First-principles data

| Crystal | Symmetry | Theory | Enthalpy of formation [eV/atom] |
|---|---|---|---|
| SrMg4In8 | I4/mmm | r2SCAN | -0.2 |
| hexagonal Ba$_{5}$Ga$_{2}$Al$_{3}$Ge | P-6m2 | r2SCAN | -0.5 |
| NaBa2NpO6 | Fm-3m | r2SCAN | -2.9 |
| tetragonal Mg$_{6}$AgGa | I4/mmm | r2SCAN | -0.1 |
| orthorhombic Pd$_{3}$RhTe$_{2}$ | Ibam | r2SCAN | -0.2 |
| orthorhombic Rh$_{4}$CuAl$_{3}$ | Pmmm | r2SCAN | -0.9 |
| CeNi2Zn | P63/mmc | r2SCAN | -0.3 |
| tetragonal Sr$_{2}$Au$_{3}$Al$_{4}$Sn | P-4m2 | r2SCAN | -0.6 |
| triclinic C$_{30}$H$_{39}$N$_{3}$O$_{7}$ | P1 | r2SCAN+rVV10 | -0.2 |
| tetragonal Y$_{5}$Rh$_{4}$Pd | P4/mmm | r2SCAN | -0.9 |
| cubic ScZrPd$_{2}$ | Fm-3m | r2SCAN | -0.7 |
| PuSe2IBr | P-1 | r2SCAN+rVV10 | -1.2 |
| orthorhombic La$_{3}$Pd$_{5}$Ge | Imma | r2SCAN | -0.9 |
| Cs3HgBr5 | Pnma | r2SCAN+rVV10 | -1.6 |
| tetragonal ZnAl$_{2}$S$_{4}$ | I-4 | r2SCAN | -1.2 |
| monoclinic Mg$_{8}$RuGa$_{2}$ | C2/m | r2SCAN | -0.1 |